DFT results

compound & space group & case & functional & remark & result \\
\hline
Cd₃ZnS₃Te & Pm, no. 6 & -0.5% (010) biaxial strain & MACE-MPA-0+D3(BJ) (machine-learned potential) & - & total energy per atom referenced to zero strain 0.275 meV per atom; mean in-plane stress (negative in compression) -0.342 GPa \\
W₂Rh & Fd3̄m, no. 227 & in the unit cell of Cr₂Rh & r2SCAN & without LO-TO splitting & highest phonon wavenumber at q = 0 (without LO–TO splitting) 466 1/cm \\
Au2In3Ag & R3m & - & r2SCAN & - & D(E) averaged from about 0.2 eV below to about 0.2 eV above EF 0.313 states/eV per atom; direction-averaged Drude plasma frequency 7.013 eV; basal-plane Drude plasma energy ħω_p 7.282 eV; c-axis unscreened plasma energy 6.442 eV; directionally averaged resistivity–mean free path product 12.25 10⁻¹⁶ Ω m²; basal-plane ρλ 11.36 10⁻¹⁶ Ω m² \\
Na2NiZnO4 & P2/m & - & r2SCAN+rVV10 & - & formation enthalpy -1.46 eV atom⁻¹ \\